First-principles data

Within PW91, the (010) surface of CSi7 in Cm (7.3 Å film) is found to have a work function of 4.8 eV.
The (001) surface of TaW6 in C2/m (14.0 Å film) was studied in DFT (r2SCAN), where its work function equals 4.1 eV.
Within DFT (r2SCAN), the (0001) surface of Li3Ga2 in R-3m (13.8 Å film) is found to have a work function of 4.4 eV.
A (101̄0) slab of Al3 Cu1 in P3̄m1 (7.2 Å film) was studied in DFT (PBE), where its work function equals 3.9 eV.
Within DFT (r2SCAN), a (001) surface slab of ordered W₀.₅Mo₀.₅ (about 9 Å thick ({110} on the underlying cubic axes), with Nb for the outermost Mo) is found to have a work function of 4.7 eV.
A (1 1 0) slab of B2 RuTi (8.7 Å film) was studied in r²SCAN+rVV10, where its work function equals 4.7 eV.
A (1 0 0) slab of Ge3 La1 Rh1 in I4mm (4.4 Å film) was studied in DFT (r2SCAN), where its work function equals 4.2 eV.
Within revPBE, a (1 1 0) slab of CsCl-type LiAg (6.7 Å film) is found to have a work function of 3.3 eV.
Within DFT (PBE), a (101̄1) slab of Ni2 Pt1 in P3̄m1 (4.3 Å film) is found to have a work function of 4.8 eV.
The (001) surface of BaSn in Cmcm (7.1 Å film) was studied in DFT (PBE), where its work function equals 2.8 eV.
A (1 0 0) slab of Au1 Co1 Si2 in Pmn2₁ (10.5 Å film) was studied in DFT (PBEsol), where its work function equals 4.6 eV.
A (112̄0) slab of WC-type niobium mononitride in P6̄m2 (7.3 Å film) was studied in r²SCAN+SOC, where its work function equals 4.1 eV. As measured, NbN (phase not stated) has a work function of 3.92 eV.
A (0 0 1) slab of Au3 Cd2 in C2/m (9.5 Å film) was studied in PW91, where its work function equals 4.2 eV.
A (1 1 0) slab of rock salt zinc(II) oxide in Fm3̄m (10.7 Å film) was studied in PBE+D3, where its work function equals 5.2 eV. As measured, ZnO (P63mc) has a work function of 4.6 eV.
A (1 1 0) slab of Al2 Nb1 Ru1 Ti1 in I4mm (6.5 Å film) was studied in DFT (PBEsol), where its work function equals 4.3 eV.
Within DFT (r2SCAN), the (110) surface of PdAu in P4/nmm (8.1 Å film) is found to have a work function of 5.2 eV.
Within DFT (r2SCAN), the (100) surface of LaIrGe3 in I4mm (4.4 Å film) is found to have a work function of 4.3 eV.
Within PBE+D3(BJ), a 2D slab of α-silver difluoride (1 layer) is found to have a work function of 7.1 eV.
Within DFT (PBE), a (1 0 0) slab of Ge1 Mo1 Si1 in Pmn2₁ (5.0 Å film) is found to have a work function of 4.7 eV.
A (1 1 0) slab of CuAu-type NaBi (4.8 Å film) was studied in DFT (r2SCAN) (remark: doubtful), where its work function equals 2.9 eV.
A (100) surface slab of NaFeAs (sodium iron arsenide) (about 8 Å thick (on the ordered crystal's own axes), with Sn for the outermost As) was studied in revPBE, where its work function equals 3.4 eV.
Within rev-vdW-DF2, a 2D slab of Hf1 Nb1 S4 in P2/m (2 layers) is found to have a work function of 5.7 eV.
Within WC, a (1 0 0) slab of Mo5 Ti1 in P2/m (11.0 Å film) is found to have a work function of 3.4 eV.
Within DFT (LDA), a (112̄0) slab of Cr1 Pt1 Te2 in P3̄m1 (6.2 Å film) is found to have a work function of 4.8 eV.
A (1 1 0) slab of ordered W₀.₂Mo₀.₈ in I4/m (14.8 Å film) was studied in RPBE, where its work function equals 3.2 eV.
Within DFT (PBEsol), a (0 1 0) slab of Al7 Co1 in C2/m (5.7 Å film) is found to have a work function of 4.2 eV.
A (112̄0) slab of C1 Si3 in P3m1 (10.1 Å film) was studied in DFT (PBE), where its work function equals 4.5 eV.
Within DFT (LDA), the (110) surface of CoAl3 in P4/mmm (5.8 Å film) is found to have a work function of 4.6 eV.
Within BLYP, a (1 1 0) slab of Al2 Rh1 Ru1 in P4/mmm (4.2 Å film) is found to have a work function of 4.4 eV.
A (1 0 0) slab of Ta1 V1 in P2₁/m (5.5 Å film) was studied in DFT (PBE), where its work function equals 3.7 eV.
A (0 0 1) slab of fcc palladium (15.5 Å film) was studied in WC, where its work function equals 5.1 eV. Measurements on Pd (Fm-3m) find a work function of 5 eV (polycrystal, outgassed and annealed at high temperature in high vacuum).
Within DFT (r2SCAN), a (1 0 0) slab of Cd3 Os4 Si3 in C2/m (7.0 Å film) is found to have a work function of 3.9 eV.